{"compound": "PbSeTe5Zn5", "space_group": "P3m1, No. 156", "method": "GGA-PBEsol", "density [g/cm3]": 5.928, "average distance from each atom to its closest neighbor [Å]": 2.621, "lattice constant a [Å]": 4.253, "c [Å]": 22.37, "average of the 4 shortest interatomic distances from the Pb site [Å]": 3.094}
{"compound": "GaIn3Sb4", "space_group": "R3m, No. 160", "method": "GGA-PBEsol", "density [g/cm3]": 5.648, "average distance from each atom to its closest neighbor [Å]": 2.756, "lattice constant a [Å]": 4.540, "c [Å]": 44.53, "average of the 4 shortest interatomic distances from the Sb site [Å]": 2.782}
{"compound": "zincblende GaN", "system": "at a pressure of 10 GPa", "measured": "GaN (zincblende, F-43m) at ambient pressure: density 6.095 g/cm³", "method": "GGA-PBEsol", "density [g/cm3]": 6.417, "average distance from each atom to its closest neighbor [Å]": 1.916, "minimum pair distance r_min around Ga sites [Å]": 1.916}
{"compound": "CuTa", "space_group": "Pm-3m, No. 221", "system": "initial space group P4/mmm", "method": "r2SCAN meta-GGA", "density [g/cm3]": 13.63, "average distance from each atom to its closest neighbor [Å]": 2.684, "lattice constant a [Å]": 3.100, "minimum pair distance r_min around Cu sites [Å]": 2.684}
{"compound": "CdSe2Zn", "space_group": "R3m, No. 160", "method": "GGA-PBEsol", "density [g/cm3]": 5.523, "average distance from each atom to its closest neighbor [Å]": 2.491, "lattice constant a [Å]": 4.135, "c [Å]": 20.45, "average of the 4 shortest interatomic distances from the Se site [Å]": 2.543}
{"compound": "C6PbSi5", "space_group": "P3m1, No. 156", "method": "GGA-PBEsol", "density [g/cm3]": 5.055, "average distance from each atom to its closest neighbor [Å]": 1.903, "lattice constant a [Å]": 3.177, "c [Å]": 15.77, "average of the 4 shortest interatomic distances from the Pb site [Å]": 2.161}
{"compound": "B2N3Sc", "space_group": "Fmm2, No. 42", "method": "rev-vdW-DF2", "density [g/cm3]": 2.553, "average distance from each atom to its closest neighbor [Å]": 1.546, "lattice constant a [Å]": 2.680, "b-axis lattice constant [Å]": 6.783, "c [Å]": 15.54, "average of the 3 shortest interatomic distances from the Sc site [Å]": 1.979}
{"compound": "rocksalt NY", "space_group": "Fm-3m, No. 225", "system": "-4.5% strain applied along the [110] axis", "measured": "unstrained NY (cubic, Fm-3m): density 5.9 g/cm³ (theoretical density)", "method": "GGA-PBEsol", "density [g/cm3]": 6.133, "average distance from each atom to its closest neighbor [Å]": 2.389, "shortest bond length from N to its first coordination sphere [Å]": 2.389, "longest N–neighbour distance in the first coordination sphere [Å]": 2.446, "mean lateral strain ε_lat [%]": 0.940}
{"compound": "Lu4O3Se3", "space_group": "Cm, No. 8", "method": "GGA-PBE", "density [g/cm3]": 8.223, "average distance from each atom to its closest neighbor [Å]": 2.311, "lattice constant a [Å]": 15.58, "b-axis lattice constant [Å]": 3.758, "c [Å]": 7.264, "angle β between the conventional lattice vectors a and c [deg]": 110.7}
{"compound": "MoN2V", "space_group": "P-6m2, No. 187", "method": "GGA-PBE", "density [g/cm3]": 7.693, "average distance from each atom to its closest neighbor [Å]": 2.110, "lattice constant a [Å]": 2.846, "c [Å]": 10.77, "average of the 6 shortest interatomic distances from the V site [Å]": 2.080}
{"compound": "S2Si", "space_group": "P6222, No. 180", "measured": "S2Si (Ibam): density 2020 kg/m³ (298 K)", "method": "GGA-PBEsol", "density [g/cm3]": 1.960, "average distance from each atom to its closest neighbor [Å]": 2.143, "lattice constant a [Å]": 6.263, "c [Å]": 6.899, "average of the 2 shortest interatomic distances from the S site [Å]": 2.143}
{"compound": "β-AuTi3", "system": "-0.8% equibiaxial strain in (001)", "method": "r2SCAN meta-GGA", "density [g/cm3]": 8.681, "average distance from each atom to its closest neighbor [Å]": 2.603, "shortest bond length from Ti to its first coordination sphere [Å]": 2.515, "longest Ti–neighbour distance in the first coordination sphere [Å]": 3.122, "out-of-plane strain normal to (001) [%]": 0.540}
{"compound": "HgCdSe2", "space_group": "P3m1", "method": "GGA-PBE", "density [g/cm3]": 6.468, "average distance from each atom to its closest neighbor [Å]": 2.692, "lattice constant a [Å]": 4.405, "c [Å]": 7.193, "average of the 4 shortest interatomic distances from the Cd site [Å]": 2.687}
{"compound": "AlB5Sb6", "space_group": "Pm, No. 6", "method": "rev-vdW-DF2", "density [g/cm3]": 5.599, "average distance from each atom to its closest neighbor [Å]": 2.316, "lattice constant a [Å]": 6.657, "b-axis lattice constant [Å]": 3.803, "c [Å]": 9.758, "angle β between the conventional lattice vectors a and c [deg]": 103.0}
{"compound": "AlGa2InSe6", "space_group": "R3, No. 146", "method": "DFT-LDA", "density [g/cm3]": 5.821, "average distance from each atom to its closest neighbor [Å]": 2.521, "lattice constant a [Å]": 6.516, "c [Å]": 17.57, "first-shell ⟨d⟩ at the Se site [Å]": 2.581}
{"compound": "AsGa2Sb", "space_group": "F-43m, No. 216", "method": "GGA-PBEsol", "density [g/cm3]": 5.450, "average distance from each atom to its closest neighbor [Å]": 2.513, "lattice constant a [Å]": 11.79, "average of the 4 shortest interatomic distances from the Sb site [Å]": 2.604}